Calculated properties

EAM (force field) run on AgCuAl3 (Cm, no. 8) (remark: doubtful: it relaxed to a cell whose proportions differ from the given one's by over 8%) finished: lowest zone-centre optic mode frequency (negative when imaginary) = 98.28 cm⁻¹
r2SCAN run on CaMn3Co4O12 (Im-3, no. 204) finished: largest single-site spin moment (m_max) = 3.810 Bohr magnetons
PBE run on Ca2TiCrO6 (P4/mmm, no. 123), at 12 GPa finished: volume per atom = 10.6 Å³ per atom
LDA+U run on Ca3MnO4 (C2/m, no. 12), +0.5% biaxial strain in the (010) plane finished: largest single-site spin moment (m_max) = 4.578 Bohr magnetons, strain energy Es = 0.544 meV atom⁻¹, mean in-plane stress σ∥ (positive = tensile) = 1.374 GPa
PET-MAD-S 1.6 (machine-learned potential) run on Al2NP (R3m) finished: C44 = 61.16 GPa
PBEsol run on CuAuTe (Cmcm, no. 63) finished: DOS within ~0.2 eV of EF = 0.223 states/eV per atom
PBEsol run on Cu6ZnGe (P-6m2), -1% uniaxial strain along [0001] finished: ⟨ε⊥⟩ = 0.276 %
PBE0@PBE run on SiGe (P63/mmc), +2.4% uniaxial strain along [11-20] finished: computed E_gap = 1.42 eV [experimental value: Si0.5Ge0.5 (alloy, amorphous): optical gap 1.45 eV (film, hydrogenated a-Si,Ge:H, about 50 at.% Ge, glow discharge, Tauc plot)]
MACE-MPA-0 (machine-learned potential) run on CoCu (Pm-3m, no. 221) finished: volume per atom = 11.7 Å³ per atom
MACE-MPA-0 (machine-learned potential) run on Nb4MnC2S4 (P2/m, no. 10), +1% uniaxial strain along [100] finished: volume per atom = 15.2 Å³ per atom
PBE+D3(BJ) run on Cd6S3Se2Te (P4/mmm, no. 123) finished: volume per atom = 22.6 Å³ per atom
PBE+D3(BJ) run on CuZnO2 (P-4m2, no. 115) finished: DOS within ~0.2 eV of EF = 0.598 states/eV per atom